ZrTiSi2O8 [P-4m2] was studied in SevenNet-l3i5 (machine-learned potential), where its alloy formation enthalpy from the F-43m parent compounds TiSiO4 and ZrSiO4 equals 4.315 meV atom⁻¹.